Simulation summary

Formula  Symmetry  Case  Functional  Result
orthorhombic YCo2Cu3  #65  -  r2SCAN  ρ 7.75 g/cm3; signed distance to the hull of all other phases (positive above) 69 meV per atom; cohesion energy 4.30 eV per atom; N(E_F) 0.43 per eV per atom
orthorhombic CaVO3  Pnma  -  r2SCAN+U  shear modulus 96 GPa; elastic modulus 246 GPa
monoclinic Ba2Ca3O5  #11  -  r2SCAN  cell volume per atom 16.4 Å³/atom
MoMn  Cmme  (100) surface  r2SCAN  surface energy γ 2.40 J/m^2
TiTaBi2  C2/m  -  r2SCAN+rVV10  cell volume per atom 22.2 Å³/atom
tetragonal Li6MnO4  #111  -  r2SCAN+U  calculated min. direct gap 3.55 eV
orthorhombic YCoAl4 (150) surface  #63  no spin  r2SCAN  vacuum work function 3.90 eV
Heusler Pd2TiSn  Fm-3m  -  PBEsol  cell volume per atom 16.2 Å³/atom